Computed values

PBEsol gives Ga<sub>6</sub>AlAs<sub>6</sub>Sb [Cm] ((001) in-plane biaxial strain of +0.8%) a longest Ga bond length in the first coordination shell of 2.626 Å and a relative change in the (001) interplanar spacing of -0.610 %.
MACE-MPA-0 (machine-learned potential) predicts that MnFe<sub>5</sub>Sn<sub>2</sub>Ge<sub>2</sub> [Cm] has an atomic volume of 15 Å³ per atom.